According to r2SCAN, Ba2IrH (space group P3m1) has a magnetization M of 0.00 μ_B/atom.
According to r2SCAN, CaRu2P2 (space group I4/mmm) has a magnetization M of 0.00 μ_B/atom.
At the r2SCAN level, NaGaF4 (space group Cmcm) shows a density ρ of 3.61 g/cm3, an energy relative to competing phases of 14 meV atom⁻¹ and a cohesive energy per atom of 4.20 eV atom⁻¹.
According to r2SCAN, Cs4Al2O5 (space group P-3m1) has an E_form of -2.31 eV atom⁻¹.
According to r2SCAN+rVV10, anatase titanium dioxide (space group I41/amd) has an E_form of -3.37 eV atom⁻¹. When TiO2 (I41/amd) is measured, the formation enthalpy is -939.7 kJ/mol (anatase, 298 K).
According to r2SCAN, Mg4Ti3C2 (space group R-3m) has an E_form of -0.50 eV atom⁻¹.
According to HSE06, KLiPt (space group P4/nmm) has a calculated bandgap of 1.24 eV.
At the r2SCAN level, ordered Rb0.5Na0.5AlGe0.5Si0.5 (space group P4/nmm) shows a density ρ of 3.01 g/cm3, a cohesive energy per atom of 3.11 eV atom⁻¹ and a DOS at EF of 0.143 per eV per atom.
At the r2SCAN level, GdCu2 (space group Imma) shows a density ρ of 8.78 g/cm3, a cohesive energy per atom of 4.14 eV atom⁻¹ and a DOS at EF of 0.66 per eV per atom.
According to r2SCAN, Ba2La2Al8H (space group Pmm2) (no spin) has an average volume per atom of 26.2 Å^3/atom.
At the HSE06 level, NaBaSb (space group P-62m) shows a calculated bandgap of 1.35 eV.
At the r2SCAN level, Zr2TlPbN (space group P3m1) (remark: the magnetic order is undecided) shows a magnetization M of 0.05 μ_B/atom.
According to r2SCAN, the (001) surface of BaSc4Au3Sn (space group P4/nmm) has a work function φ of 1.68 eV.
At the PBE level, the (111) surface of MgCuGe (space group P4/nmm) shows a specific surface energy of 0.86 J/m2.
According to PBE phonon scattering with HSE06-matched bands in an energy-diffusion equation, 1.12-micron-thick Al2Ga2As3Sb with 1E15/cm³ doping has an electron drift velocity at the breakdown field of 0.491 10⁷ cm/s.
At the Quantum ESPRESSO (PBE) level, a 10-micrometer layer of the 2H polytype of SiC with 2 × 10¹⁶ dopant atoms/cm³ shows a voltage at breakdown of 448 V, a maximum electric field at breakdown of 1.78 MV/cm and a field at which an electron creates 10⁴ electron–hole pairs per centimetre travelled of 1.75 MV/cm.
According to PBE, thorium monoxide (space group Fm-3m) has a density ρ of 12.44 g/cm3, a cohesive energy per atom of 7.31 eV atom⁻¹ and a DOS at EF of 0.43 per eV per atom.
According to r2SCAN, Hf3P2(0 0 1) (space group Pnma) has a specific surface energy of 1.83 J/m2.
According to PBE, H in a dilute W–Nb alloy (8 ppm Nb) at 280 °C has a diffusion barrier of 0.159 eV and a binding energy at the trapping site of 0.157 eV.
At the r2SCAN+rVV10 level, MgPdBi(1 1 0) (space group F-43m) shows a specific surface energy of 0.98 J/m2.
According to r2SCAN, CaPtSi3 (space group I4mm) has an E_form of -0.68 eV atom⁻¹.
At the r2SCAN+rVV10 level, ThPt2 (space group I4/mmm) shows an average volume per atom of 20.8 Å^3/atom.
At the r2SCAN level, Li2SrO2 (space group P-3m1) shows a compression modulus of 84 GPa.
According to r2SCAN, La2MnRuGa2 (space group P-4m2) has a maximum local magnetic moment of 3.61 μB, a Js of 0.00 T, an absolute DOS spin polarization at EF of 0.0 % and a lowest energy among non-FM spin configurations, referenced to FM of -13.8 meV per magnetic atom.
At the r2SCAN level, the (110) surface of BaY2PtO5 (space group P4/mbm) shows a specific surface energy of 1.47 J/m2.
According to RPBE, PdPtCu(1 0 3) (space group I4mm) has a ΔE_O (RPBE) of 1.32 eV, a DFT-RPBE OH adsorption energy of 0.60 eV and a RPBE adsorption energy difference ΔE_O − ΔE_OH of 0.72 eV.
According to our DFT code (r2SCAN), the Al/2-layer GaP/Si(110) heterostructure has a Schottky barrier to the conduction band of 0.836 eV.
According to the study of adsorption in HSE06+D4 (starting from r2SCAN's structures), delafossite CuRhO2(01-12) has a ΔE_ads(CO) at the HSE06-D4 level of -1.89 eV.
At the r2SCAN level, MgWO3(1 1 1) (space group P-1) shows a specific surface energy of 1.09 J/m2.
According to r2SCAN+rVV10, niobium oxytrichloride(1 0 0) (space group C2/c) has a specific surface energy of 0.13 J/m2.
At the r2SCAN level, CaMgF4 (space group I41/a) shows an E_form of -4.00 eV atom⁻¹.
According to PBE, with faces that a learned potential relaxed and DFT didn't, BaScSb (space group I4/mmm) (face: (0 0 1)) has an E_f (5 nm NP, from slabs relaxed by MLIP, not DFT) of -0.643 eV atom⁻¹.